Computed values

When rhombohedral Al2 Ti3 W3 (R32) is calculated with PBEsol (remark: without LO-TO splitting), the highest-frequency Γ mode without LO–TO splitting is 338 cm-1.
When tetragonal As1 B2 N1 (P4̄m2) (under biaxial strain of +1% in the (001) plane) is calculated with GFN1-xTB (tight binding), the volume is 9.7 A^3/atom.
When B3 beryllium telluride (pressure: 1.5 GPa) is calculated with GFN1-xTB (tight binding), the volume is 21.1 A^3/atom.
When orthorhombic Mo1 Ta1 (Cmmm) (in the WMo lattice) is calculated with PBE, the DOS within ~0.2 eV of EF is 0.635 states/eV per atom and the average electron speed at the Fermi level is 7.160 10⁵ m/s.